Calculated properties

diffusion of the Ge interstitial or interstitialcy along the Σ7 (321)[-111] symmetric tilt grain boundary in diamond-cubic Si, charge state of the defect: 0; PBEsol (remark: not checked against measurements); migration barrier (along [-111]) 1.50 eV; migration barrier (along [1-45]) 1.50 eV; migration barrier in the easiest direction minus the bulk's 0.99 eV; migration barrier in the easiest direction minus the bulk's, plus the segregation energy -1.09 eV
Ag at the Mo(110)/α-Al2O3(0001) coincidence interface with Al-terminated α-Al2O3, lowest-energy interstitial site, 1 solute per 0.77 nm², 11:4 surface-cell coincidence, twist 7.1°, Al2O3 strain 2.4% and -3.9%; r²SCAN (remark: not checked against measurements; an idealized interface, with no sites tried inside the Al2O3; the cell's two interfaces act on each other across the thin layer); segregation energy from a substitutional site in bulk Mo (negative if bound) -1.17 eV
ligand redistribution RhCl(CO)2(g) + BH3(g) → RhH(CO)2(g) + BH2Cl(g); PW6B95-D3(BJ)//ωB97X-D3(BJ) (remark: not checked against measurements); transition-state enthalpy at 298 K (relative to the separated reactants, singlet path, step 2 of 2) -132.3 kJ/mol
the Zr adatom on Si/Zr-terminated CrB-type ZrSi(001), ideal cut; RPBE (remark: the same calculation in r2SCAN missed its lab check on pure metals' adatoms; its lowest form is Zr on Si's site plus Si adatom; this ideal face wouldn't be stable in equilibrium); migration barrier (along [100]) 2.32 eV; activation energy of diffusion, formation plus migration (along [100], stoichiometric crystal at 300 °C) 3.86 eV; migration barrier counted from the lowest metastable state on its path (along [100]) 1.76 eV; migration barrier (across [100]) 2.32 eV; activation energy of diffusion, formation plus migration (across [100], stoichiometric crystal at 300 °C) 3.86 eV; migration barrier counted from the lowest metastable state on its path (across [100]) 1.76 eV
elementary step (CH3)3CN* + * → CH3C(CH2)(CH3)N* + H* on Mo(321); r2SCAN+rVV10//rev-vdW-DF2 (remark: the same calculation in rev-vdW-DF2 missed its lab check); activation barrier from the adsorbed reactant 0.88 eV
Ru (0001), bare, inhibitor layer of (dimethylamino)trimethylsilane (bound by SiMe3(NMe2) → SiC5H14N* + ½ H2), slab cell with a surface area of 1.57 nm²; RPBE//r2SCAN+rVV10 (remark: r2SCAN+rVV10 missed its lab check on layers' densities and losses); reaction energy per added molecule (from 0 to 0.6 per nm²) 0.58 eV; reaction energy per added molecule (from 0.6 to 1.3 per nm²) 0.93 eV; reaction energy per added molecule (from 1.3 to 1.9 per nm²) 1.10 eV; reaction energy per added molecule (from 1.9 to 2.5 per nm²) 2.56 eV
isolated neutral He–Ni atom pair, spin treatment: unrestricted, state: lowest found; scalar-relativistic r2SCAN; net number of unpaired spins (0.25 Å apart) 0.00; net number of unpaired spins (0.3 Å apart) 0.00; net number of unpaired spins (0.35 Å apart) 0.00; net number of unpaired spins (0.4 Å apart) 0.00; net number of unpaired spins (0.45 Å apart) 0.00; net number of unpaired spins (0.5 Å apart) 0.00
abstraction MoO2Br2(g) + CH3(g) → MoO2Br(g) + CH3Br(g); ωB97M-V//ωB97X-D3(BJ); Eckart tunneling factor at the highest transition state (100 °C) 1.2; Eckart tunneling factor at the highest transition state (200 °C) 1.1; Eckart tunneling factor at the highest transition state (300 °C) 1.1; Eckart tunneling factor at the highest transition state (400 °C) 1.1
gas-phase dissociative electron attachment e⁻ + Nb(NtBu)(OH)3 → Nb(OH)3 + NtBu⁻; ωB97M-V//ωB97X-D3(BJ) (remark: not checked against measurements; far from the other functionals; a ground state's spin is unsure); thermochemical threshold energy at 0 K 5.20 eV
AlP (F-43m), Fe on Al's site at the intrinsic stacking fault on (111), charge 0; PBEsol on r2SCAN geometries (remark: not checked against measurements); segregation energy (on the site nearest the fault plane, negative if bound) 0.011 eV; segregation energy (on the lowest site near the fault, negative if bound) -0.012 eV
the Σ3 (22-1)/(001)[1-10] asymmetric tilt grain boundary in L12 Al3Sc; RPBE (remark: not checked against measurements); work of separation 1.80 J/m²
the gas-phase dissociation MoClBr2 → MoClBr + Br; r2SCAN-D4//ωB97X-D3(BJ) (remark: not checked against measurements); bond dissociation energy at 0 K 3.44 eV
the gas-phase reaction Ta(NEtMe)5 + NH3 → Ta(NH2)(NEtMe)4 + HNEtMe; r2SCAN-D4//PBE0-D3(BJ) (remark: not checked against measurements); reaction enthalpy at 298 K -8.0 kJ/mol
substrate-free ZrO2 film with a thickness of 8 cation layers, cut parallel to the (101) plane of the polar Pca21 crystal, polar along c, added OH⁻/H⁺ ion pairs at 2 per 37 Å² cell, anion on the positive face and cation on the negative; one-shot HSE06 on r2SCAN+rVV10 orbitals and geometries (remark: not checked against measurements; it may have no barrier to the lower form; sensitive to the arrangement of H; only metastable; the k-mesh can miss a band edge); electron affinity (from the bulk band edge, polarization's positive face) 0.82 eV; electron affinity (from the bulk band edge, polarization's negative face) 0.58 eV
free sheet of graphene, etch step O3(g) → O (on 2 C) + O2 (near the surface, with no covalent bond to it) (O3 breaking its O-O bond), A = 1.30 nm² per surface cell; r2SCAN+rVV10 (remark: not checked against measurements; its electronic state is in doubt); activation barrier (from the adsorbed state) 0.75 eV; transition-state energy (relative to the separated reactants) 0.35 eV; reverse barrier 1.23 eV
polar orthorhombic (Pca21) Hf0.5Zr0.5O2 with Ti on 12.5% of the cation sites, stress-free, single Hf14Zr14Ti4O64 special quasirandom structure, lowest-barrier path found without constraints for polarization reversal in 32 formula units; PBEsol (remark: not checked against measurements; may be too low; the saddle is unconfirmed); switching barrier 32.3 meV per formula unit
Cu (111), bare, reaction HfI4 → HfI3* + I* at a full inhibitor layer of acetylacetone (enol) (bound by Hacac → C5H7O2* + ½ H2; 2.7 per nm²), slab cell with a surface area of 1.48 nm²; optB88-vdW//r2SCAN+rVV10 (remark: not checked against measurements; from a constrained structure, not a true saddle; the inhibitors move aside, over an unknown barrier; the top may be a constrained point on the way into the layer); transition-state energy (relative to the separated reactants) -0.35 eV; shift of the transition-state energy by the inhibitor (inhibited less uninhibited surface, each at its best site) 1.62 eV
first transition state in the aqueous cleavage of the Si-N bond of Si(NH2)2F-N(SiH3)2 (a cluster model of silicon nitride) by water, 3 further explicit waters, in pure water, associative path; at this point: Si-O forms; B3LYP-D4/C-PCM; Si-N distance (bond to the leaving group) 1.734 Å; magnitude of the imaginary frequency 67 cm-1; Si-O distance (forming bond) 2.444 Å; angle between the forming bond and the bond to the leaving group 83 degrees
gaseous Mo(CO)3(PH3), name: tricarbonyl(phosphine)molybdenum; ωB97M-V//ωB97X-D3(BJ); H 1s share of the extra electron's orbital in the relaxed anion 5 %; share of the extra electron's orbital in the relaxed anion that lies outside the free atoms' occupied shells 16 %; root-mean-square radius of the extra electron's orbital in the relaxed anion 2.3 Å
amorphous In-Ga-Zn oxide (In:Ga:Zn = 5:1:3), O atom (bonded to 4 In; 2.81 Å from the defect) at interstitial H (charge -1; as H on metal; nearest metals In at 1.8 Å, Ga at 2.0 Å, Ga at 2.6 Å, Zn at 2.8 Å and In at 3.4 Å); LAK on r2SCAN geometries (remark: such values missed their lab check; a learned potential made the glass; usually not the lowest form at this charge); quadrupole coupling C_Q of ¹⁷O -2.33 MHz
polar o-HfO2 with 6.25% of the cations replaced by Y and 1.56% of the O sites left vacant as compensation, no applied stress, one quasirandom Hf30Y2O63 supercell, single-domain homogeneous reversal, Pbcm-mediated, O crossing from one side of the cation planes to the other; HSE06 on r2SCAN+rVV10 geometries; calculated band gap (at the transition state) 4.81 eV
α-cristobalite SiO2(101) surface with 4.9 single silanol groups per nm², N atom (in C10H31N5Ta; bonded to 2 C and Ta; one of 4 alike) of reacted Ta(NMe2)5 (turned into C10H31N5Ta (with H from the slab, on O)), coverage = 0.61/nm2; r2SCAN+rVV10 (remark: other products may be lower); bond length N-C 1.45 Å; bond length N-Ta 2.04 Å; height above the adsorbate-free surface's top heavy atom 3.9 Å
beta-Si3N4 (P63/m), C on Si's site next to O on N's site, charge 0, spin 1/2, on the N site with 3 Si at a mean 1.73 Å, about Cs symmetry, nucleus: Si with 4 N at 1.72 to 1.77 Å, 2.79 Å from the atom with the most spin, mean of 2 alike; DD-PBE0 on HSE06 geometries (remark: the isotropic part lacks core polarization); isotropic ²⁹Si hyperfine coupling a -3.80 MHz; axial ²⁹Si hyperfine coupling b (A∥ = a + 2b) -1.25 MHz
2H-WSe2 (P63/mmc, #194), interstitial Ti (Ti(i)); r2SCAN+rVV10 with HSE06 band edges (remark: a lower state may be missing; less sure for a partly filled d or f shell); transition level above valence band (+2/+1) 0.90 eV; transition level below conduction band (+2/+1) 0.60 eV; transition level above valence band (+1/0) 1.50 eV; transition level below conduction band (+1/0) 0.01 eV